tetragonal PbTiO3 (P4mm) / HSEsol / theoretical bandgap 2.83 eV
AuAgZn2 (Fm-3m), +2.4% isotropic strain within the (001) plane / PBE / theoretical bandgap 0.00 eV
BiInO3 (Pnma) / HSE06@PBE / theoretical bandgap 3.44 eV
SmLaRh2Pt2 (Imm2), (001) in-plane biaxial strain of +3%, no out-of-plane cell relaxation / r2SCAN / theoretical bandgap 0.00 eV